First-principles data

1. Na2LiAsSe4 (I-4): PET-OMat-S (machine-learned potential) volume per atom 26.5 Å3/atom
2. trigonal TiWMoSe6 (No. 156): rVV10 volume per atom 21.7 Å3/atom
3. monoclinic Ag9Cu (No. 12), external pressure of 8 GPa: PET-OMat-S (machine-learned potential) volume per atom 16.1 Å3/atom
4. Nb5B6 (Cmmm), +1% uniaxial strain along [010]: PBEsol volume per atom 10.7 Å3/atom
5. trigonal Ti3MoAl2 (No. 164): MS-B86bl volume per atom 16.1 Å3/atom
6. NbVO4 (Pmc21): PBEsol volume per atom 11.8 Å3/atom
7. monoclinic AuSi4Sb2 (No. 12), +1% equibiaxial strain in (001): PBEsol volume per atom 21.4 Å3/atom
8. monoclinic MgCd3TeSe3 (No. 8): PET-OMAD-S (machine-learned potential) volume per atom 29.2 Å3/atom
9. tetragonal Ca4Cu8SiGeAs6 (No. 121): PBEsol volume per atom 16.9 Å3/atom
10. rhombohedral Mg2NiGaO6 (No. 146): PBEsol volume per atom 9.6 Å3/atom
11. rhombohedral Ba4CaTe5 (No. 166), +3% equibiaxial strain in (0001): PET-OMat-S (machine-learned potential) volume per atom 43.3 Å3/atom
12. tetragonal Rh3IrAl4 (No. 123), -2% equibiaxial strain in (110): r²SCAN volume per atom 12.9 Å3/atom